First-principles data

Task: estimate the DFT-PBEsol result for a neutral Nb-on-Ag antisite in Nb3Mo3AgAl (space group R3) (32-atom cell).
Answer: electronic DOS in a window of about ±0.4 eV centered on the Fermi energy 0.991 states/eV per atom

Q: What does HISS+SOC give for KIrS2(11-20) (space group R3m, #160) (t_film = 16.6 Å)?
A: The calculated minimum direct band gap is 1.881 eV.

Q: What does DFT-PBEsol give for a substitutional O impurity at the F site (6-fold site) in K2NiF4-type dipotassium tetrafluorozincate (1 out of 20)?
A: The energy of substitution is 3.8 eV.

Task: estimate the DFT-r2SCAN result for Ru2BiO6 (space group P-31m).
Answer: electronic DOS in a window of about ±0.4 eV centered on the Fermi energy 0.761 states/eV per atom

Task: estimate the r²SCAN+rVV10 result for P substituting for O in LaRu4Cu3O12 (space group Im-3) (1 in 24).
Answer: electronic DOS in a window of about ±0.4 eV centered on the Fermi energy 0.670 states/eV per atom

Q: What does DFT (LDA) give for SrPtAl2 (space group R-3m, #166) (remark: doubtful: it includes the strain energy of another functional's geometry)?
A: The ΔHf is -0.7 eV per atom.

Task: estimate the DFT-r2SCAN result for the (111) surface of CoPt3 (space group Pm-3m) (8.8 Å film).
Answer: highest spin moment of any atom 2.307 μB

Q: What does DFT-PBEsol give for a neutral Ba interstitial in BaMg6Zn4 (space group P-6m2, #187) (33-atom supercell, elemental reference states)?
A: The energy of formation is 2.2 eV.